We ran PET-OMat-S (machine-learned potential) on cubic AgAlCdSc (space group F-43m) and found that its volume is 19 Å³ per atom.

When tetragonal Co<sub>2</sub>IrPd<sub>2</sub>Si<sub>5</sub> (space group P4mm) (under an applied pressure of 3 GPa) is calculated with PBEsol, the volume is 12 Å³ per atom.

We ran SevenNet-0 (machine-learned potential) on monoclinic C<sub>3</sub>Nb<sub>4</sub>Ta<sub>2</sub> (space group C2/m) (ordered, space group C2/m, 50% unlike pairs) and found that its volume is 14 Å³ per atom.

When rhombohedral GeSiSn<sub>2</sub> (space group R3m) is calculated with LDA, the volume is 27 Å³ per atom.